Relaxed structures from a DFT study of P on Si's site near the interface of SiO2 on the polar faces of 4H-SiC

They can include metastable forms and reference structures, such as a clean host or a free molecule. Learned potentials proposed many of the starting structures, and made any amorphous part.

A periodic cell (C182H16O126PSi239, charge +1), relaxed in HSE06:
564
Lattice="10.6704 11.089 0 -11.524 11.089 0 -0.8096 0.6209 25.9901" pbc="T T T"
C 4.067 4.646 0.514
C 3.624 15.722 0.511
C 3.179 7.62 0.638
C 2.738 18.713 0.636
C 0.97 5.3 0.731
C -4.944 6.861 0.71
C 6.217 6.876 0.73
C -2.824 9.032 0.708
C 8.261 8.967 0.727
C -3.562 12.138 0.742
C 7.542 12.123 0.735
C -6.59 12.722 0.657
C 4.505 12.722 0.656
C 0.519 16.394 0.736
C 1.886 2.382 0.77
C -1.085 3.049 0.801
C -1.913 6.067 0.81
C 0.186 8.291 0.811
C -5.793 9.816 0.79
C 5.302 9.818 0.788
C -8.781 10.561 0.771
C 2.316 10.562 0.768
C -0.676 11.21 0.777
C 10.415 11.195 0.781
C 1.456 13.473 0.771
C -1.517 14.157 0.803
C -4.493 14.977 0.791
C 6.604 14.974 0.785
C -2.375 17.193 0.834
C -0.242 19.379 0.815
Si 2.748 5.851 1.185
Si -7.896 13.984 1.246
Si 3.198 13.988 1.243
Si 2.319 16.943 1.181
Si -6.221 8.084 1.34
Si 4.869 8.1 1.349
Si -4.064 10.324 1.28
Si 7.019 10.33 1.287
Si -5.786 16.203 1.313
Si 5.306 16.217 1.3
Si 0.605 3.58 1.397
Si -2.362 4.321 1.399
Si -0.228 6.586 1.444
Si -3.245 7.321 1.354
Si 1.895 8.821 1.355
Si -1.117 9.503 1.384
Si -7.062 11.042 1.372
Si 4.027 11.049 1.371
Si -10.063 11.75 1.395
Si 1.029 11.753 1.392
Si -4.931 13.257 1.365
Si 6.168 13.261 1.359
Si 0.177 14.668 1.4
Si -2.8 15.399 1.417
P -3.675 18.415 1.36
Si 1.476 19.909 1.356
Si -1.526 20.586 1.398
Si -1.895 12.458 1.51
Si 9.205 12.456 1.511
Si -0.647 17.688 1.461
C 2.749 5.842 3.13
C 2.321 16.931 3.129
C -3.222 7.319 3.235
C -6.221 8.072 3.221
C 4.876 8.071 3.22
C 1.905 8.805 3.238
C -4.064 10.313 3.196
C 7.034 10.313 3.192
C -7.063 11.036 3.248
C 4.034 11.036 3.246
C -4.931 13.239 3.246
C 6.168 13.239 3.241
C -7.905 13.987 3.168
C 3.193 13.986 3.167
C -5.8 16.2 3.2
C 5.299 16.199 3.198
C -3.65 18.406 3.168
C 1.478 19.894 3.239
C 0.618 3.608 3.27
C -2.363 4.357 3.268
C -0.222 6.572 3.294
C -1.098 9.521 3.263
C -10.057 11.757 3.269
C 1.041 11.757 3.268
C -1.922 12.477 3.341
C 9.174 12.477 3.34
C 0.192 14.697 3.272
C -2.789 15.443 3.274
C -0.647 17.66 3.301
C -1.525 20.611 3.266
Si 2.338 4.124 3.829
Si 4.44 6.339 3.831
Si -4.506 8.571 3.839
Si 6.577 8.585 3.832
Si 4.881 14.477 3.848
Si 1.916 15.214 3.829
Si 4.022 17.43 3.828
Si 0.21 1.897 3.929
Si -0.654 4.845 3.897
Si -3.662 5.596 3.858
Si 1.493 7.072 3.857
Si -1.518 7.804 3.892
Si -7.488 9.306 3.872
Si 3.599 9.311 3.873
Si 0.615 10.026 3.886
Si -2.373 10.748 3.905
Si 8.726 10.756 3.907
Si -5.354 11.514 3.869
Si 5.739 11.523 3.868
Si -8.339 12.267 3.864
Si 2.756 12.269 3.864
Si -0.217 12.982 3.93
Si -3.228 13.714 3.902
Si 7.87 13.725 3.897
Si -6.219 14.469 3.852
Si -1.075 15.928 3.904
Si -4.093 16.665 3.853
Si 1.078 18.161 3.862
Si -1.926 18.898 3.889
Si 0.198 21.117 3.89
C 2.343 4.125 5.735
C -3.657 5.596 5.745
C 4.451 6.343 5.726
C 1.493 7.073 5.748
C -4.509 8.566 5.735
C 6.594 8.561 5.721
C -6.212 14.47 5.745
C 4.885 14.469 5.744
C 1.917 15.214 5.735
C -4.082 16.693 5.734
C 4.025 17.432 5.728
C 1.066 18.162 5.75
C 0.2 1.897 5.798
C -0.655 4.849 5.771
C -1.514 7.808 5.77
C -7.491 9.304 5.762
C 3.607 9.304 5.76
C 0.621 10.029 5.776
C -2.374 10.754 5.781
C 8.723 10.755 5.779
C -5.355 11.505 5.756
C 5.743 11.504 5.753
C -8.341 12.262 5.762
C 2.757 12.262 5.761
C -0.227 12.986 5.798
C -3.229 13.721 5.775
C 7.869 13.721 5.772
C -1.081 15.937 5.773
C -1.948 18.894 5.76
C 0.193 21.117 5.777
Si 0.639 3.629 6.384
Si -2.371 4.362 6.375
Si 2.759 5.843 6.386
Si -0.218 6.579 6.373
Si -3.234 7.328 6.364
Si -6.212 8.066 6.373
Si 4.883 8.066 6.37
Si 1.906 8.797 6.392
Si -1.088 9.531 6.402
Si -4.083 10.276 6.399
Si 7.015 10.278 6.396
Si -7.061 11.025 6.395
Si 4.036 11.027 6.394
Si -10.042 11.758 6.408
Si 1.055 11.756 6.407
Si -1.945 12.482 6.39
Si 9.151 12.486 6.389
Si -4.94 13.224 6.382
Si 6.158 13.227 6.38
Si -7.913 13.981 6.391
Si 3.187 13.981 6.39
Si 0.216 14.715 6.385
Si -2.796 15.449 6.374
Si -5.798 16.201 6.36
Si 5.302 16.2 6.362
Si 2.337 16.932 6.386
Si -0.642 17.665 6.372
Si -3.661 18.417 6.365
Si 1.482 19.887 6.394
Si -1.515 20.622 6.4
C -2.366 4.358 8.248
C -0.211 6.583 8.244
C -3.236 7.334 8.235
C -2.795 15.449 8.245
C -5.797 16.203 8.237
C 5.299 16.202 8.241
C -0.64 17.673 8.242
C -3.663 18.423 8.232
C 0.645 3.629 8.257
C 2.76 5.842 8.278
C -6.211 8.065 8.264
C 4.888 8.065 8.259
C -9.19 8.798 8.279
C 1.908 8.798 8.278
C -1.086 9.536 8.281
C -4.083 10.28 8.286
C 7.013 10.279 8.281
C -7.062 11.022 8.286
C 4.035 11.022 8.285
C -10.044 11.76 8.292
C 1.053 11.76 8.292
C -1.948 12.48 8.257
C 9.15 12.48 8.256
C -4.944 13.215 8.259
C 6.153 13.215 8.258
C -7.91 13.975 8.284
C 3.187 13.975 8.284
C 0.218 14.718 8.257
C 2.332 16.931 8.279
C -1.513 20.623 8.278
Si -1.057 3.106 8.849
Si -1.934 6.116 8.824
Si -1.483 14.195 8.848
Si -4.533 14.947 8.835
Si 6.565 14.947 8.835
Si -2.361 17.205 8.823
Si 1.053 5.347 8.912
Si -4.933 6.832 8.889
Si -7.907 7.566 8.917
Si 3.189 7.567 8.915
Si 0.198 8.301 8.902
Si -2.801 9.046 8.904
Si -5.788 9.784 8.923
Si 5.308 9.785 8.921
Si -8.764 10.523 8.917
Si 2.332 10.523 8.917
Si -11.761 11.267 8.908
Si -0.664 11.267 8.909
Si -3.65 12.007 8.918
Si 7.447 12.008 8.915
Si -6.642 12.741 8.942
Si 4.456 12.742 8.941
Si -9.614 13.491 8.926
Si 1.484 13.491 8.926
Si -7.49 15.698 8.917
Si 3.607 15.698 8.918
Si 0.627 16.436 8.911
Si -5.36 17.921 8.887
Si -0.228 19.391 8.901
Si -3.228 20.136 8.903
C -1.044 3.093 10.705
C -1.934 6.121 10.669
C -1.471 14.182 10.705
C -4.541 14.937 10.681
C 6.556 14.936 10.682
C -2.362 17.21 10.667
C 1.052 5.342 10.816
C -4.931 6.83 10.781
C -7.904 7.568 10.819
C 3.194 7.568 10.817
C 0.195 8.295 10.788
C -2.802 9.045 10.794
C -5.788 9.784 10.824
C 5.309 9.784 10.822
C -8.769 10.524 10.801
C 2.328 10.524 10.801
C -11.765 11.274 10.795
C -0.668 11.275 10.796
C -3.646 12.012 10.823
C 7.451 12.011 10.821
C -9.616 13.499 10.827
C 1.481 13.499 10.827
C -7.485 15.698 10.819
C 3.612 15.698 10.821
C 0.625 16.432 10.815
C -5.358 17.92 10.779
C -0.233 19.384 10.787
C -3.229 20.134 10.792
C -6.644 12.739 10.866
C 4.453 12.739 10.866
Si -2.365 4.354 11.089
Si -2.792 15.443 11.089
Si -5.326 5.093 11.387
Si -0.258 6.561 11.395
Si -3.215 7.299 11.386
Si -9.2 8.799 11.417
Si 1.897 8.799 11.417
Si -1.084 9.543 11.394
Si -4.077 10.28 11.439
Si 7.019 10.281 11.438
Si -10.052 11.765 11.406
Si 1.045 11.765 11.407
Si -4.919 13.253 11.449
Si 6.178 13.254 11.449
Si -5.753 16.182 11.386
Si -0.685 17.65 11.395
Si -3.642 18.388 11.385
Si -1.511 20.632 11.393
Si -1.51 1.426 11.452
Si 0.603 3.622 11.456
Si 2.765 5.844 11.451
Si -6.196 8.06 11.463
Si 4.901 8.061 11.462
Si -7.075 10.998 11.48
Si 4.022 10.998 11.48
Si -1.937 12.515 11.453
Si -7.923 13.991 11.499
Si 3.174 13.991 11.5
Si 0.176 14.711 11.455
Si 2.338 16.932 11.452
C -2.358 4.337 12.811
C -2.785 15.427 12.81
C -5.28 5.081 13.264
C -0.286 6.53 13.292
C -3.196 7.268 13.278
C -9.22 8.795 13.289
C 1.878 8.796 13.289
C -1.081 9.557 13.26
C -4.078 10.28 13.325
C 7.019 10.28 13.324
C -10.049 11.766 13.26
C 1.049 11.767 13.261
C -5.706 16.17 13.262
C -0.713 17.62 13.292
C -3.624 18.357 13.276
C -1.508 20.646 13.259
C -1.515 1.452 13.424
C 0.563 3.625 13.405
C 2.784 5.858 13.353
C -6.178 8.054 13.402
C 4.919 8.055 13.4
C -7.078 10.98 13.401
C 4.019 10.98 13.401
C -1.942 12.541 13.425
C -4.903 13.267 13.377
C 6.194 13.267 13.378
C 0.136 14.715 13.405
C 2.357 16.947 13.354
C -7.942 14.011 13.458
C 3.155 14.011 13.459
Si -0.904 4.792 13.839
Si -3.459 5.435 13.787
Si -1.502 7.813 13.841
Si -1.331 15.881 13.839
Si -3.886 16.525 13.786
Si -1.929 18.902 13.84
Si -2.742 2.881 13.869
Si -6.542 6.297 13.918
Si 4.555 6.297 13.916
Si 1.42 7.071 13.89
Si -10.48 10.045 13.879
Si 0.617 10.046 13.88
Si -2.368 10.774 13.925
Si 8.728 10.774 13.925
Si -3.169 13.97 13.869
Si 0.993 18.16 13.89
Si 0.223 1.873 13.989
Si 2.245 4.197 14.038
Si -4.433 8.526 13.957
Si 6.664 8.526 13.955
Si -7.543 9.214 14.031
Si 3.555 9.214 14.031
Si -5.355 11.519 13.963
Si 5.742 11.52 13.965
Si -8.364 12.236 13.959
Si 2.733 12.236 13.959
Si -0.203 12.962 13.989
Si -6.176 14.504 13.956
Si 4.921 14.504 13.957
Si 1.818 15.286 14.039
C -2.378 4.406 15.127
C -2.805 15.495 15.126
H 1.261 7.142 15.337
H 0.833 18.23 15.338
O -6.306 6.159 15.545
O 4.793 6.161 15.544
O -1.558 7.943 15.47
O -10.429 10.213 15.522
O 0.67 10.214 15.523
O -1.985 19.031 15.469
O 0.423 1.655 15.648
O -4.104 8.56 15.585
O 6.992 8.56 15.584
O -7.774 8.936 15.647
O 3.325 8.938 15.647
O -2.361 10.511 15.554
O 8.735 10.511 15.554
O -5.462 11.536 15.579
O 5.633 11.54 15.581
O -8.576 12.117 15.587
O 2.524 12.117 15.588
O -0.001 12.746 15.648
O -6.012 14.719 15.585
O 5.085 14.718 15.586
O 1.988 4.487 15.652
O 1.561 15.575 15.653
Si -2.609 9.001 16.121
Si -3.036 20.09 16.119
H -2.394 4.446 16.212
Si -9.999 11.632 16.213
Si 1.1 11.632 16.214
H -2.821 15.536 16.211
Si -6.342 16.003 16.512
Si 4.754 16.001 16.514
H -0.709 1.763 17.095
Si 2.396 5.137 17.088
O 2.44 6.751 17.083
Si -8.026 8.245 17.108
Si 3.071 8.247 17.108
Si -5.308 11.841 17.143
Si 5.783 11.842 17.146
H -1.13 12.86 17.086
Si 1.969 16.224 17.09
O 2.013 17.838 17.085
O -4.078 12.866 17.324
O 7.012 12.868 17.332
O -7.649 15.66 17.396
O 3.447 15.657 17.398
O -4.833 5.276 17.65
O -5.259 16.366 17.648
O -2.346 8.944 17.687
O -6.641 12.553 17.741
O -2.774 20.032 17.686
O -6.571 8.191 17.794
O 4.525 8.192 17.797
O -9.88 11.491 17.813
O 1.222 11.493 17.815
O 4.45 12.55 17.75
O -5.037 10.409 17.86
O 6.059 10.409 17.86
O -1.51 12.642 17.945
O -1.091 1.544 17.953
O -9.025 9.095 18.057
O 2.073 9.097 18.058
O 1.505 4.593 18.323
O 1.077 15.68 18.325
Si -2.922 13.248 18.383
Si 8.171 13.249 18.389
O -2.388 3.78 18.515
O -2.817 14.869 18.515
Si -5.525 9.073 18.637
Si 5.571 9.073 18.637
O -2.155 6.481 18.71
O -2.581 17.57 18.713
Si -2.711 7.989 18.932
Si -9.624 10.319 18.93
Si 1.476 10.321 18.932
Si -3.14 19.077 18.931
O -4.321 8.077 19.04
O -4.75 19.164 19.039
Si -6.978 13.308 19.138
Si 4.117 13.31 19.146
Si -5.228 5.04 19.244
Si -5.657 16.129 19.241
O -8.539 13.695 19.272
O 2.558 13.701 19.287
O -6.052 14.577 19.413
O 5.048 14.577 19.415
Si -2.411 5.076 19.486
Si -2.841 16.164 19.487
Si 1.883 3.713 19.644
H -6.278 5.938 19.715
O 0.071 10.024 19.66
Si 1.449 14.806 19.651
H -6.707 17.028 19.711
O -0.36 21.11 19.657
O -3.352 12.546 19.778
O 7.74 12.555 19.788
O -6.236 9.56 19.989
O 4.868 9.562 19.994
O -3.887 5.232 20.13
O -4.317 16.322 20.13
O 0.526 3.015 20.186
O -8.59 10.659 20.151
O 2.513 10.658 20.154
O 0.093 14.104 20.188
O -2.048 8.594 20.26
O -6.571 12.256 20.284
O 4.528 12.259 20.294
O -2.482 19.688 20.259
O -1.321 4.855 20.652
Si -7.043 10.768 20.663
Si 4.059 10.769 20.667
O -1.756 15.941 20.657
Si -1.006 9.689 20.813
Si -1.437 20.781 20.81
O 2.437 4.657 20.871
O 1.992 15.756 20.879
Si -0.515 3.603 21.289
O -1.852 10.974 21.313
O 9.244 10.978 21.317
Si -2.853 12.249 21.276
Si 8.249 12.257 21.282
Si -0.951 14.686 21.291
O -1.55 2.461 21.741
O -1.987 13.544 21.738
O 1.065 6.7 21.763
O 0.597 17.781 21.782
O -0.237 9.014 22.073
O -0.677 20.108 22.076
Si 1.659 5.245 22.168
O -6.586 10.684 22.217
O 4.524 10.681 22.223
O -4.176 12.022 22.205
O 6.932 12.024 22.224
Si 1.212 16.332 22.181
O 0.417 4.222 22.486
O -0.027 15.302 22.494
Si 0.202 7.635 22.76
Si -0.249 18.733 22.774
Si -5.477 11.527 23.058
Si 5.626 11.529 23.066
O -1.114 6.79 23.224
O -1.585 17.916 23.252
O 2.543 5.498 23.507
O 2.096 16.582 23.516
O -6.3 12.659 23.839
O 4.803 12.65 23.857
O 1.159 7.915 24.047
O -2.262 4.46 24.128
O -2.726 15.576 24.143
O 0.707 19.015 24.058
O 3.693 14.789 24.24
O -1.338 2.03 24.341
O -6.028 5.995 24.325
O -7.17 8.183 24.285
O 3.952 8.198 24.317
O -4.425 8.251 24.303
O 6.166 10.643 24.307
O -4.938 10.655 24.296
O -1.768 13.142 24.345
O -7.397 14.791 24.251
O -6.443 17.084 24.343
O -4.834 19.324 24.282
O -8.716 10.118 24.352
O 2.38 10.118 24.353
O -2.392 10.393 24.358
O -11.099 11.246 24.357
O -0.005 11.261 24.352
O -8.897 12.675 24.386
O 2.201 12.672 24.381
O -2.813 21.457 24.391
Si -1.501 5.876 24.489
Si -1.961 16.985 24.504
Si -7.847 16.262 24.615
Si 3.247 16.263 24.612
Si -5.784 7.517 24.833
Si 5.334 7.516 24.821
Si -8.663 8.563 24.776
Si 2.439 8.566 24.779
Si -3.788 9.681 24.844
Si 7.312 9.661 24.831
Si -7.441 13.29 24.76
Si 3.653 13.294 24.761
Si -9.596 11.324 24.918
Si 1.495 11.327 24.916
Si -1.47 11.643 24.903
Si 9.636 11.632 24.911
Si -2.298 3.122 25.068
Si -2.738 14.223 25.069
O -0.095 5.663 25.312
O -0.555 16.776 25.319
O -2.538 6.764 25.37
O -4.083 13.243 25.36
O 7.025 13.222 25.357
O -3.003 17.872 25.412
H 0.995 3.01 25.666
H -0.644 8.868 25.707
H -6.632 10.448 25.688
H 4.46 10.451 25.686
H 0.564 14.102 25.667
H -5.271 15.583 25.687
H 5.824 15.585 25.681
H -1.069 19.953 25.711
